Simulation summary

Task: estimate the DFT-r2SCAN result for orthorhombic WCu₃AsSe₃ (space group #36) (no spin).
Answer: density 6.49 g/cm³ and cohesive energy 4.06 eV/atom

Task: estimate the r2SCAN+U result for rhombohedral potassium chromite (space group #166).
Answer: density 4.25 g/cm³ and energy above competing phases -66 meV/atom

When CaWO4 (scheelite, I41/a) is measured, the density is 6.1 g/cm³ (synthetic).
Q: What does DFT-r2SCAN give for monoclinic calcium wolframate (space group #13)?
A: The density is 6.27 g/cm³, the energy above competing phases is 33 meV/atom and the cohesive energy is 6.41 eV/atom.

Task: estimate the DFT-r2SCAN result for Rh2InPb3 (space group Fmm2).
Answer: density 12.14 g/cm³, energy above competing phases 64 meV/atom, cohesive energy 3.80 eV/atom and states at Fermi level 0.58 per eV per atom

Task: estimate the r2SCAN+U result for Cs16Li16Co7O28(CO4) (space group P1).
Answer: density 4.48 g/cm³ and energy above competing phases 32 meV/atom

Task: estimate the DFT-r2SCAN result for hexagonal WNbTi₂C₄ (space group #194).
Answer: density 8.39 g/cm³, energy above competing phases 22 meV/atom, cohesive energy 7.48 eV/atom and states at Fermi level 0.26 per eV per atom

Q: What does DFT-r2SCAN give for rhombohedral Mo₆Mg₃As₂Se₆ (space group #148)?
A: The density is 6.14 g/cm³ and the cohesive energy is 4.18 eV/atom.

In experiments on Mg (hcp, P63/mmc), the density is 1.7 g/cm³ (293 K) and the cohesive energy is 1.53 eV per atom (0 K).
Q: What does r2SCAN+rVV10 give for cubic elemental magnesium (space group #223)?
A: The density is 1.78 g/cm³, the energy above competing phases is 54 meV/atom, the cohesive energy is 1.77 eV/atom and the states at Fermi level is 0.29 per eV per atom.